Computed values

[r2SCAN meta-GGA] orthorhombic Pt3La2Ge (Pmm2, orthorhombic), (110) slab: surface energy γ = 1.02 J m-2
[r2SCAN+U+rVV10] monoclinic MoVO2 (Pc, monoclinic), (11-1) slab: surface energy γ = 1.27 J m-2
[r2SCAN meta-GGA] hexagonal SnCoZr (P-62m, hexagonal), (30-32) slab: surface energy γ = 1.58 J m-2
[r2SCAN meta-GGA] monoclinic Mo2Ti2C3 (C2/m, monoclinic), (31-1) slab: surface energy γ = 1.99 J m-2
[r2SCAN meta-GGA] rhombohedral GaCu6Pd12 (R-3, rhombohedral), (21-31) slab: surface energy γ = 1.62 J m-2
[r2SCAN meta-GGA] orthorhombic Al8Ir2V (Immm, orthorhombic), (110) slab: surface energy γ = 1.73 J m-2
[r2SCAN meta-GGA] orthorhombic Sc2CaO4 (Pnma, orthorhombic), (101) slab: surface energy γ = 1.50 J m-2
[r2SCAN meta-GGA] tetragonal AgPd2Mg (I4/mmm, tetragonal), (101) slab: surface energy γ = 1.46 J m-2